Task: estimate the DFT-r2SCAN result for ordered Hf0.5Zr4.5Al (P4/mmm).
Answer: volume per atom 21.8 A^3/atom

Q: What does r2SCAN + spin-orbit coupling give for C17H16N2O4 (P-1)?
A: The valence-band spin splitting Δv is 0.00 meV, the spin-splitting parameter α of the valence band is 0.00 eV Å, the spin splitting ΔCB is 0.00 meV and the linear spin-splitting coefficient of the conduction band is 0.00 eV Å.